With r²SCAN, we obtain for CdYAl (space group P63/mmc) a mean density of states in a window of roughly ±0.2 eV centred on E$_F$ of 0.612 states/eV per atom.

Calculations on CdN6 (space group C2) with HISS+SOC yield an atomic volume of 15.3 Å³/atom.

Calculations on AlZn$_2$CuS$_4$ (space group I$\bar{4}$) with r²SCAN (remark: without LO-TO splitting) yield an ω$_{max}$(Γ) of 442 cm-1.

Calculations on Ca$_6$Se$_3$Te$_2$S (space group C2/m) with PBEsol yield a polycrystalline longitudinal elastic wave velocity v$_l$ of 4.777 km s⁻¹, an aggregate shear-wave velocity V$_S$ of 2.824 km s⁻¹ and a θ$_D$ from elastic constants of 311.6 K.

With PBEsol, we obtain for InAlN$_2$ (space group P$\bar{4}$m2) (under uniaxial strain of +3% in the [100] direction) a min. optical phonon freq. at Γ (imag. as negative) of 204.3 cm-1.

With TPSS, we obtain for BiY$_3$O (space group Pm$\bar{3}$m) a mean density of states in a window of roughly ±0.4 eV centred on E$_F$ of 0.990 states/eV per atom.

Calculations on SrLaAuSTe2 (space group Cmcm) with PET-OMat-S (machine-learned potential) yield a ΔE$_f$ of -1.38 eV atom⁻¹.

With HSE06, we obtain for K3RbCl4F4 (space group Amm2) an atomic volume of 23.6 Å³/atom.

Calculations on Ca$_4$AsPF$_2$ (space group Pmm2) with MS0 yield a m$_h$* (harmonic average over directions) of 0.396 mₑ.

Calculations on HfMg$_4$GeO$_8$ (space group F$\bar{4}$3m) with PET-OMat-S (machine-learned potential) yield a min. optical phonon freq. at Γ (imag. as negative) of 83.70 cm-1.

With GAM, we obtain for Pb$_4$SrSe$_4$S (space group Immm) an atomic volume of 31.7 Å³/atom.

Calculations on AlTl$_2$LiCl$_6$ (space group Fm$\bar{3}$m) with HSE06 yield a theoretical E$_g$^dir of 5.306 eV.

Calculations on GaYTe$_3$ (space group Cmc2$_1$) with r2SCAN+D3(BJ) yield an average electron effective mass of 0.28 mₑ.

Calculations on rock salt titanium carbide (space group Fm$\bar{3}$m) (under uniaxial strain of -1.5% in the [001] direction) with r2SCAN+rVV10 yield a theoretical bandgap of 0.00 eV.

With PBEsol, we obtain for MnCuAs (space group P4/nmm) (remark: not the ground state) an atomic volume of 13.3 Å³/atom.

With r2SCAN+D3(BJ), we obtain for PtTi$_3$S$_4$Se$_2$Te$_2$ (space group P1) an atomic volume of 21.9 Å³/atom.